{"formula": "CH3 adsorbed on Ru(0001) precovered with 11.8 F per nm²", "case": "1.02 nm² cell", "xc": "r2SCAN+rVV10//rev-vdW-DF2", "remark": "the same calculation in rev-vdW-DF2 missed its lab check on clean surfaces", "adsorption energy (negative values indicate binding) [eV]": -1.54, "change in adsorption energy relative to the clean surface (positive = weaker binding) [eV]": 0.93}
{"formula": "dicobalt hexacarbonyl tert-butylacetylene adsorbed on GaN(0001), with NH2 on three in four of the top Ga atoms and NH3 on the rest", "case": "molecular adsorption, coverage 0.95 nm⁻²", "xc": "rev-vdW-DF2//r2SCAN+rVV10", "remark": "not checked against measurements; the slab has an unscreened polarization field", "E_ads (negative for stable adsorption) [eV]": -0.78}
{"formula": "MgCp2 adsorbed on amorphous HfO2 with 6.7 F per nm²", "case": "molecular adsorption, coverage 0.84 nm⁻²", "xc": "ωB97M-V//r2SCAN+rVV10", "remark": "not checked against measurements; partly dissociated, with a bond stretched by over 18%; one small patch, and a learned potential made the glass; the surface is metastable, as it has a lower form; a bond of the surface opens", "E_ads (negative for stable adsorption) [eV]": -1.48}
{"formula": "Ni(CO)4 adsorbed on Ni-terminated δ-Ni2Si(100) (axes b < a < c) precovered with 7.6 H per nm²", "case": "1.05 nm² cell", "xc": "RPBE//rev-vdW-DF2", "remark": "the same calculation in rev-vdW-DF2 missed its lab check on clean surfaces; the layer rearranges into a higher form than its reference, and a lower one may exist; an adsorbed state may be short-lived; it may split as it lands", "adsorption energy (negative values indicate binding) [eV]": -0.70, "change in adsorption energy relative to the clean surface (positive = weaker binding) [eV]": 0.29}
{"formula": "Mo(CH2CHCH2)Cp(CO)2 adsorbed on Mo(321) precovered with 1.8 (Cp) per nm²", "case": "lateral cell area: 1.67 nm²", "xc": "r2SCAN+rVV10//rev-vdW-DF2", "remark": "the same calculation in rev-vdW-DF2 missed its lab check on clean surfaces; an adsorbate's ring lies on the surface, and has nearly left its metal; it may split as it lands", "adsorption energy (negative values indicate binding) [eV]": -5.87}
{"formula": "SiHF3 adsorbed on Si-terminated ZrSi2(021) (axes c < a < b)", "xc": "optB88-vdW//rev-vdW-DF2", "remark": "the same calculation in rev-vdW-DF2 missed its lab check", "adsorption energy (negative values indicate binding) [eV]": -0.28, "formation energy referenced to gas-phase HF, SiH4 and H2 [eV]": -4.35}
{"formula": "Al(N(CH3)2)3 adsorbed on Al-terminated RuAl(100) precovered with 1.9 tmm per nm²", "case": "1.61 nm² cell, tmm: trimethylenemethane", "xc": "r2SCAN+rVV10//rev-vdW-DF2", "remark": "the same calculation in rev-vdW-DF2 missed its lab check on clean surfaces", "adsorption energy (negative values indicate binding) [eV]": -2.56, "change in adsorption energy relative to the clean surface (positive = weaker binding) [eV]": 0.56}
{"formula": "cyclo[C(CH3)(SiCl3)CHCHCHCH] on Sc/Si-terminated (010)-oriented ScSi (axes chosen so that c < a < b)", "xc": "r2SCAN+rVV10//rev-vdW-DF2", "remark": "the same calculation in rev-vdW-DF2 missed its lab check; some starts fell apart, so it may be short-lived", "adsorption energy (negative values indicate binding) [eV]": -1.53, "reaction energy of formation from gaseous CH4, SiH4, HCl and H2 [eV]": 3.24}